compound; symmetry; case; theory; result
Er3BeCrS7; P63; at 600 K; DFT-r2SCAN; "50% quantile of the κ_L-weighted phonon frequency distribution 38 1/cm; 90% quantile of the κ_L-weighted phonon frequency distribution 178 1/cm"
GeAs4Se8; F-43m; -; HSE06 + spin-orbit coupling; "thermopower of the undoped material at 600 K assuming DOS-proportional scattering -690 μV/K; thermopower of the undoped material at 900 K assuming DOS-proportional scattering -470 μV/K"